Within HISS, a regular O atom near the amorphous Al<sub>2</sub>O<sub>3</sub>/bixbyite In<sub>2</sub>O<sub>3</sub>(001) heterojunction (0.0 Å into the amorphous Al2O3 from interface 2, total charge +1, reaction: O-H → H on another O, sought towards the channel's middle) (remark: one path at one site in one model; not checked against measurements) is found to have a forward barrier of 0.15 eV. Within r²SCAN, Mg and Sn co-doped wurtzite AlN (16.7% and 16.7% of cation sites, respectively) (fully relaxed Al<sub>32</sub>Mg<sub>8</sub>Sn<sub>8</sub>N<sub>48</sub> supercell, one special quasi-random structure) (remark: not checked against measurements) is found to have a lattice constant a of 3.213 Å and a lattice constant c of 5.143 Å.